r2SCAN run on CuS7SiTb3 [#173] finished: static permittivity = 15.1
r²SCAN and r²SCAN+rVV10 run on Ga2Mg2S2Se3 [#164] finished: static permittivity = 10.2
r²SCAN and r²SCAN+rVV10 run on AgMg2InSe4 [I-42m] finished: static permittivity = 8.1
r²SCAN and r²SCAN+rVV10 run on Cl6Hg3S2Zr [#14] finished: static permittivity = 12.5